| formula | space group | system | theory | result |
|---|---|---|---|---|
| Ru4SbP | P4mm | - | PET-OMat-S (machine-learned potential) | lowest optical phonon at the zone centre (negative if imaginary) 91.56 cm⁻¹ |
| Cd2MgSe3 | P3m1 | +4.5% uniaxial strain along [1-100] | DFT (PBE) | theoretical smallest direct gap 0.920 eV |